formula & symmetry & system & functional & remark & quadrupolar coupling constant of ⁹¹Zr [MHz] \\
\hline
monoclinic ZrO2 & P21/c & S on O's site, charge -1, spin 1/2, on the O site with 3 Zr at a mean 2.09 Å, about C1 symmetry, nucleus: Zr with 6 O at 2.15 to 2.29 Å and 1 S at 2.42 Å, with the most spin & DD-PBE0 on HSE06 geometries & not checked against measurements & 21.9 \\